Calculated properties

With SevenNet-0 (machine-learned potential), we obtain for CdHg2Te5Zn2 (space group R3m) a lowest optical phonon at the zone centre (negative if imaginary) of 17.68 cm⁻¹.
Calculations on C4HfSi2W (space group P3m1) with PET-MAD-S 1.6 (machine-learned potential) yield a lowest optical phonon at the zone centre (negative if imaginary) of 77.68 cm⁻¹.
Calculations on HfS6SnV (space group Cm) with PET-OMat-S+D3(BJ) (machine-learned potential) yield a lowest optical phonon at the zone centre (negative if imaginary) of 38.29 cm⁻¹.
With DFT-PBEsol, we obtain for NbWMn4 (space group P-3m1) a lowest optical phonon at the zone centre (negative if imaginary) of 91.12 cm⁻¹.
With SevenNet-l3i5 (machine-learned potential), we obtain for C2MoN2Zr3 (space group Cm) a lowest optical phonon at the zone centre (negative if imaginary) of 109.0 cm⁻¹.
Calculations on barium bismuth oxyborate (space group C2/m) with DFT-PBEsol yield a lowest optical phonon at the zone centre (negative if imaginary) of 45.58 cm⁻¹.
With DFT-PBEsol, we obtain for AlCu3Pt4 (space group C2/m) (remark: doubtful: it relaxed to a cell whose proportions differ from the given one's by over 8%) a lowest optical phonon at the zone centre (negative if imaginary) of 83.66 cm⁻¹.
With DFT-PBEsol, we obtain for Ag2SSnTe2 (space group Cmc2_1) a lowest optical phonon at the zone centre (negative if imaginary) of 24.70 cm⁻¹.
Calculations on As2Li4Sr (space group R-3m) with PET-OMAD-S+D3(BJ) (machine-learned potential) yield a lowest optical phonon at the zone centre (negative if imaginary) of 98.22 cm⁻¹.
With PET-MAD-S 1.6 (machine-learned potential), we obtain for AlInS2 (space group I4/mcm) a lowest optical phonon at the zone centre (negative if imaginary) of 22.95 cm⁻¹.
Calculations on C2Hf2N3Zr3 (space group I4/mmm) with DFT-PBEsol yield a lowest optical phonon at the zone centre (negative if imaginary) of 96.80 cm⁻¹.
Calculations on Cu3Ni2Pt (space group P3m1) with EAM (force field) yield a lowest optical phonon at the zone centre (negative if imaginary) of 46.24 cm⁻¹.
Calculations on RhTa (space group P4/mmm) with PET-OMAD-S (machine-learned potential) yield a lowest optical phonon at the zone centre (negative if imaginary) of 140.4 cm⁻¹.
With PET-OMat-S (machine-learned potential), we obtain for Ag2SbSeTe2 (space group Cmc2_1) a lowest optical phonon at the zone centre (negative if imaginary) of 16.46 cm⁻¹.
Calculations on Ga3In3STe5 (space group Cm) with PET-OMat-S+D3(BJ) (machine-learned potential) yield a lowest optical phonon at the zone centre (negative if imaginary) of 32.05 cm⁻¹.
Calculations on Sb2SiTe4 (space group R-3m) with optPBE-vdW yield a lowest optical phonon at the zone centre (negative if imaginary) of -30.59 cm⁻¹.
With PET-OMat-S (machine-learned potential), we obtain for Pb5SSe2Te2 (space group I4mm) a lowest optical phonon at the zone centre (negative if imaginary) of -59.61 cm⁻¹.
With DFT-PBEsol, we obtain for TiPt2Al (space group P4/mmm) a lowest optical phonon at the zone centre (negative if imaginary) of 80.21 cm⁻¹.
With DFT-PBEsol, we obtain for LaSiZn (space group P6_3/mmc) a lowest optical phonon at the zone centre (negative if imaginary) of 101.8 cm⁻¹.
Calculations on Fe3Ni4Ga (space group I4/mmm) with DFT-PBEsol yield a lowest optical phonon at the zone centre (negative if imaginary) of 144.3 cm⁻¹.
With MEAM (force field), we obtain for Co5Ni (space group P-62m) a lowest optical phonon at the zone centre (negative if imaginary) of 158.5 cm⁻¹.
Calculations on Nb3TaTi (space group C2/m) with MACE-MPA-0 (machine-learned potential) yield a lowest optical phonon at the zone centre (negative if imaginary) of 86.95 cm⁻¹.
Calculations on Ag2GeSr2 (space group C2/c) with DFT-PBEsol yield a lowest optical phonon at the zone centre (negative if imaginary) of 62.05 cm⁻¹.
With MACE-MPA-0 (machine-learned potential), we obtain for GaIn2Te3 (space group I4/mmm) a lowest optical phonon at the zone centre (negative if imaginary) of 17.49 cm⁻¹.